Simulation summary

crystalline InGaZnO₄ (R3m) containing 7.7×10²⁰ cm⁻³ of substitutional Ti on 6.25% of the Ga positions, Ga/Zn layer-ordered crystal, periodic neutral dopants, pristine r2SCAN cell, no SOC; r²SCAN (remark: not checked against measurements); εF − εc for rigid undoped-host bands at matched electron concentration 1.000 eV; rigid-band density of states at the Fermi level of the undoped host at the same electron concentration 1.5e+21 per eV per cm³
the aqueous oxidation of the Si-Ge bond of SiH2(GeH3)-GeH3 (a cluster model of SiGe) by peracetic acid, 3 further explicit waters, etchant at 1 mol/L, one-step oxidation; LC-ωPBE-D3(BJ)/SMD//B3LYP-D4 (remark: this method missed its lab check; the change with temperature is unreliable; ωB97M-V's barriers for Ge and SiGe are far above those from measured etch rates); log10 k (Eyring, per bond, k in s⁻¹, 80 °C, 1 M etchant) -8.8
gaseous Al(CH3CH(CH2)CH3)2(CH3O); PBE0-D3(BJ); Al–C distance, centre to ligand 1.97 Å; Al–O distance, centre to ligand 1.701 Å; central-atom Al partial charge, IAO scheme 1.17 e; q_Bader of the central Al 2.34 e
amorphous SiO₂ with 4.1 OH per 100 Å² of surface, reaction O-H* + Mo(PhEt)2 → O-Mo(PhEt)(PhEt·H)* (Mo(PhEt)2 = bis(ethylbenzene)molybdenum) at a full inhibitor layer of butylphosphonic acid (bound by BuPO3H2 + OH* → PC4H10O3* + H2O; 3.4 per nm²), less one molecule per cell,, cell footprint 1.45 nm²; optB88-vdW//r2SCAN+rVV10 (remark: not checked against measurements; a spectator ligand has slipped on or left its metal; one patch of a glass that a learned potential made; the slab has a lower form); reaction energy to the adsorbed products, relative to the separated reactants -0.35 eV
gas-phase ion-pair formation e⁻ + BH2(NEt2) → BH2⁻ + NEt2⁺ (rearranged) + e⁻; B2GP-PLYP-D3(BJ)//ωB97X-D3(BJ) (remark: not checked against measurements; a ground state's spin is unsure); 0 K thermochemical limit for the reaction 10.46 eV
orthorhombic In₄IrCa (Pmma, no. 51), r²SCAN geometry, b < c < a setting; r²SCAN; ballistic conductance per unit area across the (111) plane 0.283 ×10¹⁵ S/m²
diamond cubic Si (Fd3̄m, no. 227), (Oᵢ–N_{Si}) defect complex, charge +1, Cs symmetry, atom: the defect's O, with 2 Si as neighbours; r²SCAN; highest single-atom vibrational wavenumber with all other atoms frozen 981 cm^-1; single-atom vibrational frequency along the axis of intermediate stiffness with all other atoms frozen 283 cm^-1; lowest vibrational wavenumber from the single-atom partial Hessian (all other atoms frozen) 181 cm^-1
bare NiAl (110) substrate, F atom (bonded to 2 Al of the surface) of reacted hexafluorobutadiene (split into 2 × F (on Al) and C4F4 (on Al and Ni)), θ = 1.08 nm⁻²; PBEsol ΔSCF on r2SCAN+rVV10 geometries (remark: not checked against measurements; other products may be lower); F 1s binding energy shift relative to F bonded to C in gas-phase C₄F₆ (1.35 Å from its heavy neighbor), with the adsorbate-free surface's work function added -3.93 eV
intermediate in the aqueous oxidation of the Si-H bond of Si(SiH3)3-H (a cluster model of silicon) by H2O2 with F⁻, 3 further explicit waters, etchant at 1 mol/L, its parts already together, multistep oxidation; at this point: adduct; ωB97M-V/SMD//B3LYP-D4; Wiberg bond index (WBI) for the Si-H bond to the departing group 0.90; charge of the central Si in Knizia's intrinsic atomic orbital scheme 0.32 e; intrinsic atomic orbital (IAO) charge of the departing hydrogen -0.14 e; Wiberg bond order of the new Si–F bond 0.24
a proton bound to O at the 180° domain wall on (010) in polar orthorhombic (Pca21) ZrO2, with the tetragonal pattern kept and the polar layers in register, charge +1, defect at (0.25, 0.75, 0.25) of the non-polar parent's cell, 3-fold O site, one defect per 54 Å² of wall; r2SCAN+rVV10 (remark: not checked against measurements; the proton changes its anion as the wall passes; the wall slides freely from some places; a lower form on the path isn't counted; uncorrected for its images' field, which can attract the wall); defect–domain-wall binding energy (positive = attractive) -0.009 eV
interstitial S inside the layer in free-standing monolayer 1T-PtS2; HSE (remark: depends on the cell's size; the same atoms are lower as another defect; a hybrid suits the metal reservoir poorly; not checked against measurements); E_form of the neutral defect relative to bulk α-S 3.98 eV; zero-charge formation energy in Pt-rich growth conditions 4.70 eV; zero-charge formation energy in S-rich growth conditions 3.98 eV
a-Si₃N₄ with 4.3 NH₂/nm² and 4.3 NH/nm², tetrakis(dimethylamido)hafnium adsorbed on a full inhibitor layer of CF3COOH (bound by CF3COOH + NH2* → C2O2F3* + NH3; 3.4 per nm²), cell footprint 1.16 nm²; optB88-vdW//r2SCAN+rVV10 (remark: not checked against measurements; one patch of a glass that a learned potential made; the slab has a lower form); energy change on adsorption of the intact molecule (negative if bound) -1.11 eV
F-terminated α-Al₂O₃(0001) (15.3 F/nm²), ligand transfer F* + Zn(CH3)2 → CH3* + ZnF(CH3), which hands CH3 to a top Al atom (originally bonded to 3 O and 3 F), simulation cell with a 1.37 nm² cross-section parallel to the surface; RPBE//r2SCAN+rVV10 (remark: not checked against measurements); ΔE_ads before reaction (negative if bound) 0.17 eV; net reaction energy including product desorption, relative to the separated reactants, for the lowest-energy surface form found 1.91 eV
rutile TiO₂ (P4₂/mnm, no. 136), Ga_{Ti}, charge +1, spin 1, about Cs symmetry, nucleus: O with 1 Ga at 2.02 Å and 2 Ti at 2.12 to 2.13 Å, with the most spin, mean of 2 alike; r2SCAN on HSE06 geometries; ¹⁷O quadrupole coupling constant -12.0 MHz; net unpaired spin inside the atomic Voronoi polyhedron 0.791 electrons
amorphous indium zinc oxide with an atomic In:Zn ratio of 2:1, O atom (bonded to 3 In and 1 Zn; to 2 In and 1 Zn without the defect; 3.42 Å from the defect) at interstitial H (charge -1; as a hydroxyl; nearest metals In at 2.5 Å, In at 2.8 Å, In at 2.8 Å, In at 3.1 Å and In at 3.4 Å); r²SCAN (remark: such values missed their lab check; a learned potential made the glass; metals trap two of the electrons, and in HSE06 such forms are almost never as stable as charge +1; includes a lasting rearrangement of the glass); ¹⁷O QCC (C_Q) 2.73 MHz; EFG asymmetry parameter η 0.72
CuAu-I ordered GaInAs₂ (P4̄m2, no. 115), Beᵢ migration, an ordered alloy, path: the lowest for long-range travel within one plane, charge +2; r²SCAN (remark: a rival form or path lies close; not checked against measurements); energy barrier to migration with the cell volume changed hydrostatically by -1.5% 0.969 eV; energy barrier to migration with the cell volume changed hydrostatically by +1.5% 0.952 eV; Em at -2% biaxial (001) in-plane strain 0.964 eV; migration energy at -1% strain under uniaxial stress along [100] of the tetragonal cell, most favorable orientation 0.953 eV; migration energy at +1% strain under uniaxial stress along [100] of the tetragonal cell, most favorable orientation 0.939 eV
amorphous-phase Si₂N₂O, one H2O molecule, deepest energy well in a single cell, centered 2.05 Å from the closest atom of the undisturbed matrix, with a closest contact of 1.91 Å between O and Si; rev-vdW-DF2 on r2SCAN+rVV10 geometries (remark: not checked against measurements; a learned potential made the glass; for the intact gas, which may also react with the glass); insertion energy (from the gas phase, negative when bound) -0.60 eV
rutile-type TiO₂ with 1 substitutional Sc on the Ti sublattice and 1 interstitial H per 8-formula-unit cell, minimum-energy configuration among those tried, relaxed to σ = 0, SG P1, ideal rutile axes a ≤ b, one domain, 0 K, constant strain; GGA-PBEsol (remark: the same calculation in r2SCAN+rVV10 missed its lab check; undoped rutile TiO2 comes out much too soft); avg. static dielectric constant κ 96.3; a-axis static dielectric constant 92.5; static permittivity in the b direction 93.4; static k value in the c direction 103
the product complex of the gas-phase ligand exchange HfF4 + SiH2Cl2 → HfClF3 + SiH2ClF, singlet; ωB97X-D3(BJ); entropy change from the isolated reactants at 298 K and 1 bar -131.7 J/(mol K); Hirshfeld charge of the first reactant fragment -0.06 e
clean (110)-oriented InP surface, reaction N (adatom) + P (top layer) → N (top layer) + P (adatom) (an adatom's exchange into the top layer), cell cross-section 1.47 nm² parallel to the surface; r2SCAN+rVV10; ΔE_ZPE of the reaction 0.00 eV
the gas-phase dissociation Bi(OtBu)3 → Bi(OtBu)2 + OtBu; PBE0-D3(BJ)//ωB97X-D3(BJ) (remark: not checked against measurements); bond strength (BDE, 0 K) 2.71 eV
amorphous In-Ga-Zn oxide (In:Ga:Zn = 5:1:3), In atom (bonded to 5 O at 2.11 to 2.22 Å), defect-free, quenched sample 1; r2SCAN with semicore states (remark: such values missed their lab check, which had only other elements; a learned potential made the glass); ¹¹⁵In quadrupole coupling C_Q (eQV_zz/h) 193 MHz
rocksalt MgO, Alᵢ, 1E20 defects/cc, defect charge +3, free-carrier scattering off; r2SCAN + T-matrix and Boltzmann transport (remark: this method missed its lab check on dopants that give free carriers; the defect's scattering is probably a little low); ⟨τph-def⁻¹⟩ at 2 THz 80 ns⁻¹; ⟨τph-def⁻¹⟩ at 3 THz 370 ns⁻¹; ⟨τph-def⁻¹⟩ at 4 THz 690 ns⁻¹; ⟨τph-def⁻¹⟩ at 6 THz 290 ns⁻¹; ⟨τph-def⁻¹⟩ at 8 THz 250 ns⁻¹; ⟨τph-def⁻¹⟩ at 12 THz 330 ns⁻¹
Ru(0001) (clean surface), reaction [C2H3O2]* + Hf(MeCp)2Me(OMe) → Me* + [C2H3O2]Hf(MeCp)2(OMe)* (Hf(MeCp)2Me(OMe) = methoxo(methyl)bis(methylcyclopentadienyl)hafnium) at a full inhibitor layer of acetic acid (bound by AcOH → C2H3O2* + ½ H2; 7.6 per nm²), less one molecule per cell,, cell footprint 1.57 nm²; optB88-vdW//r2SCAN+rVV10 (remark: not checked against measurements; a higher saddle may lie on the way; an unconfirmed saddle); saddle-point energy relative to the isolated reactants 1.72 eV; activation barrier relative to the adsorbed state 2.54 eV
aqueous cleavage of the Si-N bond of SiCl(OH)2-NHSiH3 (a cluster model of nitride with leftover Cl) by OH⁻, 1 M etchant, 3 more waters treated explicitly, associative channel; DLPNO-CCSD(T)/CBS//B3LYP-D4 plus ωB97M-V/SMD solvation (remark: this method missed its lab check; the change with temperature is unreliable; a lower path may exist; ωB97M-V's Si-N barriers are far below those from measured etch rates); log10 k (Eyring, per bond, k in s⁻¹, 80 °C, 1 M etchant) 1.1
Pca2₁ HfO₂ with Y on 6.25% and Ta on 6.25% of the cation sites, unstressed, disorder represented by a single Hf₂₈Y₂Ta₂O₆₄ quasirandom cell; r2SCAN+rVV10 (remark: not checked against measurements); a-axis lattice constant 5.239 Å; unit-cell dimension along the b axis 5.030 Å; c 5.055 Å
wurtzite GaN, Nᵢ, lowest formation energy configuration for each q; HSE (remark: not checked against measurements); ΔEf (q = -1, EF = E_VBM) at a hydrostatic volume change ΔV/V0 = -1.5% 236 meV; ΔEf (q = -1, EF = E_VBM) at a hydrostatic volume change ΔV/V0 = +1.5% -230 meV; E_form(ε_biax = -2%) − E_form(ε_biax = 0), (001) plane, q = -1, EF = EV 515 meV; E_form(ε_biax = +2%) − E_form(ε_biax = 0), (001) plane, q = -1, EF = EV -681 meV; E_form(ε = -1%) − E_form(ε = 0), uniaxial σ ∥ [100], q = -1, EF = EV, lowest-energy orientation -25 meV; E_form(ε = +1%) − E_form(ε = 0), uniaxial σ ∥ [100], q = -1, EF = EV, lowest-energy orientation -168 meV
gas-phase IrH(CO)₄ fragmentation yielding IrH(CO)₃ and CO; ωB97M-V//ωB97X-D3(BJ) (remark: not checked against measurements); bond strength (BDE, 0 K) 1.12 eV
amorphous oxide with a metal composition of In:Ga:Zn = 3:1:1, O vacancy (charge +1; the missing O was bonded to 4 In; nearest metals In at 2.1 Å, In at 2.2 Å, In at 2.6 Å, In at 2.6 Å and In at 3.7 Å); LAK on r2SCAN geometries (remark: not checked against measurements; a learned potential made the glass; the structure isn't a minimum in HSE06; it may ionize in a larger cell; this form is never the stable one in HSE06); standard deviation σ of the entire In, Ga and H hyperfine pattern in ESR 262.7 mT; standard deviation of the full EPR spectrum due to In, Ga and H hyperfine splittings excluding the largest-contributing nucleus 79.5 mT; spin-density participation ratio normalised to a cell of about 170 atoms 0.070
amorphous In-Ga-Zn oxide (In:Ga:Zn = 1:2:1), 12 O atoms (those within 4 Å of the defect) at an O vacancy (charge +2; the missing O was bonded to 3 Ga; nearest metals Ga at 2.0 Å, Ga at 2.1 Å, Ga at 2.2 Å, Zn at 2.7 Å and Zn at 3.1 Å); r²SCAN (remark: not checked against measurements; a learned potential made the glass; without the cell's charged background, about 0.2 eV higher per unit of positive charge); initial-state contribution to the mean oxygen 1s binding-energy shift from the same atoms in the absence of the defect 0.03 eV
GaN with 8.33% cation-site La doping in the layered-hexagonal (h-BN-type) phase, layers held planar, film constrained in plane to the (0001) net of the wurtzite phase, equibiaxial strain -2%, alloy modeled by one Ga₄₄La₄N₄₈ SQS; r2SCAN+rVV10 (remark: not checked against measurements); energy referenced to the wurtzite film 552.0 meV per formula unit
initially bare RuAl(110), after adsorbing 8.0 Cl per nm², 1.00 nm² cell; r2SCAN+rVV10 (remark: r2SCAN+rVV10's magnetism here may be an artefact); mean Bader charge (added Cl bonded to 1 Al and 2 Ru) -0.65 e; mean Cl-Ru bond length (added Cl bonded to 1 Al and 2 Ru) 2.525 Å; mean Cl-Al bond length (added Cl bonded to 1 Al and 2 Ru) 2.310 Å